When one N2 molecule in amorphous SiO2 with one OH group to six Si (modelled as Si36O75H6) (at one cell's lowest site, centred 3.01 Å from the nearest atom of the undisturbed glass, closest contact N to O 3.02 Å) is calculated with r2SCAN+rVV10 (remark: not checked against measurements; the glass is a bond-switching model), the incorporation energy E_inc (free-gas reference, negative means bound) is -0.27 eV and the ΔZPE of dissolution is 0.03 eV.
When a Cl atom (bonded to Zr of the surface) of reacted HCl (split into Cl (on Zr) and H (on O)) on clean m-ZrO2(-111) (at a coverage of 0.75/nm²) is calculated with r2SCAN on r2SCAN+rVV10 geometries (remark: other products may be lower), the atoms-in-molecules (AIM) charge on Cl in the ground state is -0.73 e, the Cl Bader charge (core-hole state, incl. hole charge) is 0.01 e and the adsorbate's uptake of Bader electrons in response to core ionisation (overstates the charge transfer) is 0.25.
When a Ga atom (bonded to 5 O at 1.89 to 2.03 Å) in amorphous indium gallium zinc oxide with an atomic ratio of In:Ga:Zn = 2:3:1 (pristine, quenched model 2) is calculated with r2SCAN with semicore states (remark: such values missed their lab check; a learned potential made the glass; the sign means little, as η is near 1), the ⁷¹Ga quadrupole coupling constant (C_Q) is 14.9 MHz.
When the gas-phase dissociative ionization e⁻ + ZnH(OtBu) → Zn(OtBu) + H⁺ + 2 e⁻ is calculated with CCSD(T)//ωB97X-D3(BJ) (remark: not checked against measurements), the thermodynamic threshold (T = 0 K) is 17.07 eV.
When the reaction Si-O + HF → Si-F + H-O of one molecule with one Si-O bond in densified amorphous SiO2 (at one 1.65 Å bond picked for a low transition state, with the attacked Si bonded to 4 O, and the leaving O to 2 Si at an angle of 124° to the bond) is calculated with transition-state theory on r2SCAN+rVV10 (remark: not checked against measurements; the glass is a bond-switching model; may be several orders of magnitude too high; no tunnelling or back reaction), the decadic logarithm of the rate coefficient in s⁻¹ for a molecule in the site neighbouring the bond at 25 °C is 7.2 and the log10 of the reaction rate per bond in s⁻¹ at 25 °C, in equilibrium with the gas at 1 bar is 0.6.
We ran PBEsol (partly with r2SCAN force constants) + T-matrix and Boltzmann transport on a Si substitutional in Ge (charge q = 0, n_def = 1×10²⁰ cm⁻³) (remark: the same calculation in r2SCAN missed its lab check; the host's gap nearly or wholly closes in this functional) and found that its lattice thermal conductivity κL at 200 K is 69.4 W m-1 K-1, its lattice thermal conductivity κL at 400 K is 33.3 W m-1 K-1 and its lattice thermal conductivity κL at 600 K is 21.2 W m-1 K-1.
We ran DD-r2SCAN on Y on Sn's site in rutile SnO2 in P42/mnm (in its lowest form at each charge) (remark: not checked against measurements) and found that its defect relaxation volume in charge state -1 at EF = E_VBM is 10.3 Å^3, its defect relaxation volume in charge state -1 at EF = E_CBM is 1.7 Å^3, its strain derivative of the defect formation energy, dE_f/dε, for biaxial tension in the (001) plane, q = -1, EF at the VBM is -157 meV/% and its slope of defect formation energy vs. tensile strain, uniaxial stress along [100], charge -1, Fermi level at the valence band edge is -31 meV/%.
When a surface Ru atom (bonded to 6 Al and 4 Ru, and to Cl of the adsorbate; level with the adsorbate-free surface's top heavy atom; one of 2 alike) beside intact adsorbed MoO2Cl2 on pristine RuAl (110) facet (at a coverage of 1.00/nm²) is calculated with r2SCAN+rVV10 (remark: partly dissociated, with a bond stretched by over 18%; at best metastable, as a reacted form is lower), the d_min(Ru–Al) is 2.52 Å, the distance from Ru to its farthest bonded Al neighbor is 2.62 Å, the shortest Ru-Ru bond distance is 2.87 Å, the largest bonded Ru–Ru distance is 3.05 Å and the bond length between surface Ru and adsorbate Cl is 2.68 Å.
When the band of the rock of CH3 bonded to Si (the 3rd highest in wavenumber of 3 such; 2 modes per cell) at the reacting site after the step N-H* + SiMe3(NMe2) → N-SiMe3* + HNMe2 on Si(100)-(2×1), with one NH2 and one H on each dimer, and every NH2 on the same side of the row (1.2 nm² cell) is calculated with r2SCAN+rVV10 (remark: the product may have lower forms), the weight of the assigned motion in the band is 60 %.
When W/1H-MoTe2 free-standing monolayer with one Te2 double vacancy, both Te atoms of a column removed (one W atom) is calculated with HSE06+rVV10 on r2SCAN+rVV10 geometries (remark: not checked against measurements; the top is a crossing of two electronic states; leaving the opening costs more), the through-plane migration barrier across the sheet from the landing site is 1.01 eV.
When amorphous gallium zinc oxide (1:5 Ga:Zn) with one O replaced by F (n-type limit (EF at the CBM), ½F2 and ½O2 reservoirs, O site with pre-defect bonds to Zn of 1.93, 1.95, 1.95 and 2.02 Å) is calculated with r²SCAN (remark: a learned potential made the glass; not checked against measurements; one site in one model), the charged-state formation energy (q = +1) is -0.30 eV.
When the gas-phase reaction Al(dmap)3 → Al(dmap)2 + dmap (dmap: 1-dimethylamino-2-propoxo) is calculated with ωB97M-V//PBE0-D3(BJ) (remark: not checked against measurements), the bond strength as the dissociation enthalpy at T = 298 K is 528.5 kJ mol⁻¹, the Gibbs free energy change of the reaction at 298 K and 1 bar is 463 kJ mol⁻¹, the Gibbs free energy change of the reaction at 500 K and 1 bar is 415 kJ mol⁻¹ and the Gibbs free energy change of the reaction at 700 K and 1 bar is 368 kJ mol⁻¹.
When a Ga atom (with a share of the trapped electrons; neighbours O at 1.90, 1.90 and 1.93 Å; nearest metal Ga at 2.60 Å; 1.36 Å from the defect) at an O vacancy (charge 0; the missing O was bonded to 3 Ga; nearest metals Ga at 1.4 Å, Ga at 1.6 Å, Ga at 2.1 Å, Ga at 3.0 Å and Ga at 3.4 Å) in amorphous Ga2O3 (a-Ga2O3) is calculated with r2SCAN ΔSCF (remark: not checked against measurements; a learned potential made the glass), the EB(Ga 2p) − ⟨EB(Ga 2p, defect-free film)⟩ is -0.33 eV.
We ran PBEsol on Na-Al co-doped wurtzite ZnO with 8.33% Na and 8.33% Al on the cation sites (0 GPa, Zn40Na4Al4O48 quasirandom supercell, single configuration) (remark: not checked against measurements) and found that its c-axis longitudinal acoustic velocity with piezoelectric stiffening is 6.17 km s⁻¹.
When Hf5Si3 in P63/mcm, no. 193 (crystal structure from r2SCAN) is calculated with HSE06 + Boltzmann transport with a constant mean free path (remark: the same calculation in r2SCAN missed its lab check; the mean Hall coefficient's sign depends on the scattering that is assumed), the low-field Hall coefficient R0 for H ∥ a at T = 295 K is -1.18 ×10⁻¹⁰ m³/C, the ordinary weak-field Hall coefficient at 295 K with the field along the c axis (negative for electron-like carriers) is 2.24 ×10⁻¹⁰ m³/C and the ordinary Hall effect (OHE) coefficient averaged over orientations at 295 K (weak field, negative for electrons) is -0.043 ×10⁻¹⁰ m³/C.
We ran HSE06 on r2SCAN geometries on an In atom (bonded to 5 O; 3.94 Å from the defect) at interstitial H (charge -1; as H on metal; nearest metals Zn at 1.7 Å, In at 2.0 Å, In at 2.8 Å, In at 3.0 Å and Zn at 3.1 Å) in amorphous indium gallium zinc oxide with an atomic ratio of In:Ga:Zn = 5:1:6 (remark: such values missed their lab check, which had only other elements; a learned potential made the glass; usually not the lowest form at this charge) and found that its nuclear quadrupole interaction constant C_Q(¹¹⁵In) is -159 MHz.
We ran PBE0-D3(BJ)/SMD//B3LYP-D4 on Si–O bond cleavage in SiH2(OSiH3)–OSiH3 (hydrogen silsesquioxane cluster model) by HF with H3O⁺ in aqueous solution (3 extra explicit H2O, [preassociated etchant] = 1 M, associative mechanism) (remark: this method missed its lab check) and found that its ΔGRC relative to isolated reactants (T = 25 °C) is 35.2 kJ mol⁻¹, its G_rel of the 1st TS (Si–F formation with 2-fold H transfer, 25 °C, separated reactants as reference) is 65.1 kJ mol⁻¹, its relative free energy ΔG of the adduct IM1 at 25 °C (separated reactants taken as zero) is 59.2 kJ mol⁻¹, its ΔG(separated reactants → adduct Int2) at 25 °C is 42.4 kJ mol⁻¹, its G_rel of TS3 (breaking Si···O bond, 3 H transfers, zero at separated reactants, 25 °C) is 62.2 kJ mol⁻¹ and its Gibbs free energy of the product complex relative to the separated reactants at 25 °C is 24.3 kJ mol⁻¹.
When a Zn atom (bonded to 5 O; 3.75 Å from the defect) at interstitial H (charge -1; as a hydroxyl; nearest metals In at 2.4 Å, In at 2.5 Å, Ga at 2.6 Å, Zn at 2.7 Å and Zn at 2.8 Å) in amorphous In-Ga-Zn oxide (In:Ga:Zn = 3:1:2) is calculated with HSE06 on r2SCAN geometries (remark: such values missed their lab check; a learned potential made the glass; metals trap two of the electrons, and in HSE06 such forms are almost never as stable as charge +1; the sign means little, as η is near 1), the QCC C_Q for Zn-67 is 6.7 MHz.
When H2 adsorbed on amorphous TiO2 with 4.1 OH per nm², carrying the product of O-H* + Ru(tmm)(CO)3 → O-Ru(CO)3(tmm·H)* (1.46 nm² cell) is calculated with HSE06-D3(BJ)//r2SCAN+rVV10 (remark: not checked against measurements; one patch of a glass that a learned potential made), the ΔE_ads for the molecularly adsorbed state (negative = stable) is -0.10 eV.
When a shorted capacitor of wurtzite Al0.75Sc0.25N (0001) between Ta-ended TaN(111) electrodes (8 cation planes thick, ordered alloy with zigzag chains of the rarer cation, rock-salt TaN strained to fit the film, abrupt single-domain model) is calculated with r2SCAN+rVV10 (remark: the same calculation in HSE06 missed its lab check; an electrode reconstructed), the Φn (P pointing away from the interface) is 1.45 eV, the electron injection barrier at the electrode to which the polarization points is 1.70 eV, the depth of the valence-band maximum below the electrode Fermi level (P away from the interface) is 2.66 eV and the EF − EV at the interface that the polarisation points towards is 2.42 eV.
When N2H4 adsorbed on Mo(110) precovered with 1.7 (Cp) per nm² (1.75 nm² cell) is calculated with rev-vdW-DF2, the shortest interfacial N–Mo bond, adsorbate N to surface Mo is 2.28 Å, the N–H bond length in the adsorbate is 1.03 Å and the nitrogen–nitrogen bond length in the adsorbate is 1.46 Å.
When an In atom (with a share of the trapped electrons; neighbours O at 2.13, 2.15, 2.25 and 2.33 Å; nearest metal In at 2.96 Å; 1.65 Å from the defect) at an O vacancy (charge 0; the missing O was bonded to 3 In; nearest metals In at 1.7 Å, In at 1.9 Å, In at 2.0 Å, Zn at 3.1 Å and Zn at 3.4 Å) in a-InGaZnO4 (low density, 4.75 g/cc) is calculated with r2SCAN ΔSCF (remark: not checked against measurements; a learned potential made the glass), the EB(In 3d) − ⟨EB(In 3d, defect-free film)⟩ is -0.58 eV.
When substitutional Fe on the Al site in cubic AlP is calculated with DD-RSH-CAM (remark: this method missed its lab check on levels), the photoluminescence linewidth at 300 K for recombination of a valence-band hole with the defect in charge state -1 is 0.27 eV.
We ran HSE06 on the B-F pair (B_C–F_i) in 4H-SiC (4H polytype, charge +1, spin 1/2, on the quasi-cubic site of C, about Cs symmetry, nucleus: Si with 3 C at 1.87 to 1.90 Å and 1 B at 1.92 Å, 1.92 Å from the atom with the most spin, mean of 2 alike) and found that its spin-up minus spin-down electron count in the atom's Voronoi cell is 0.017 electrons, its s contribution to the site's PAW-sphere spin magnetisation is -0.002 electrons, its net p-electron spin within the atom's projector augmented-wave sphere is 0.004 electrons and its d-projected spin magnetization within the atom's PAW sphere is 0.007 electrons.
We ran r²SCAN on an Co atom inserted into amorphous CaMgSi2O6 (q = +3, ensemble mean over amorphous models, lowest-energy site in each) (remark: this method missed its lab check; a learned potential made the glass) and found that its minimum interatomic distance to Co is 1.83 Å.
When an isolated neutral B–Pd atom pair (lowest state identified, atoms colliding head-on, vs. initial relative kinetic energy) is calculated with scalar-relativistic r2SCAN (remark: not checked against measurements), the minimum internuclear distance at a collision energy of 1000 eV is 0.3848 Å and the minimum internuclear distance at a collision energy of 3000 eV is 0.2449 Å.
We ran scalar-relativistic PBE0 on an isolated neutral Rh–Lu atom pair (lowest state identified, atoms colliding head-on, vs. initial relative kinetic energy) (remark: not checked against measurements) and found that its minimum internuclear distance at a collision energy of 1000 eV is 0.709 Å and its minimum internuclear distance at a collision energy of 3000 eV is 0.524 Å.
When an N atom (in C8H24N4Ta; bonded to 2 C and Ta; accepting an H bond from O; one of 4 alike) of the adsorbed product of the step O-H* + Ta(NMe2)5 → O-Ta(NMe2)4* + HNMe2 on α-Al2O3 (0001) (hydroxylated, bridging OH: 15.3 nm⁻²) (at a coverage of 0.73/nm²) is calculated with r2SCAN ΔSCF on r2SCAN+rVV10 geometries (remark: not checked against measurements; the product may have lower forms), the core-level N 1s binding-energy shift (relative to N bonded to 2 C and Ta in gaseous Ta(NMe2)5, the mean over its unlike such atoms) is -1.11 eV, the initial-state part of the N 1s shift (relative to N bonded to 2 C and Ta in gaseous Ta(NMe2)5, the mean over its unlike such atoms) is -0.40 eV and the final-state (screening) part of the N 1s shift (relative to N bonded to 2 C and Ta in gaseous Ta(NMe2)5, the mean over its unlike such atoms) is -0.71 eV.
We ran rev-vdW-DF2 on the SiHF* → SiH* + F* step on the Ni-terminated δ-Ni2Si(100) slab (axes b < a < c) (remark: this method missed its lab check) and found that its activation energy from the adsorbed reactant is 1.35 eV.
We ran scalar-relativistic r2SCAN on an isolated neutral Al–Pt atom pair (lowest electronic state found, relative to the separated-atom limit) (remark: not checked against measurements) and found that its V(r = 0.25 Å) is 9509.3 eV, its V(r = 0.3 Å) is 6081.1 eV, its V(r = 0.35 Å) is 4088.7 eV, its V(r = 0.4 Å) is 2852.3 eV, its V(r = 0.45 Å) is 2032.6 eV and its V(r = 0.5 Å) is 1471.5 eV.
When an O atom (bonded to 1 H at 1.00 Å and 2 Si at 1.74 Å; bonded to the added H; 2.6 Å into the amorphous SiO2 from the interface) at interstitial H (charge +1; 3.0 Å into the amorphous SiO2 from the interface) in a stack of SiO2 on strained Si0.75Ge0.25(110) lattice-matched in plane to Si is calculated with HSE06 ΔSCF (remark: atoms' shifts narrowly missed their lab check; one small model of the interface), the O 1s chemical shift from the average binding energy in the bulk-like region of the amorphous SiO2 in the absence of the defect is 3.20 eV.
We ran r2SCAN+rVV10 with HSE06 band edges on Ni in an interstitial position in α-GeSe (remark: a lower state may be missing; less sure for a partly filled d or f shell) and found that its (0/+) level relative to the valence band maximum is 0.45 eV and its (0/+) level's depth below the conduction band minimum is 0.91 eV.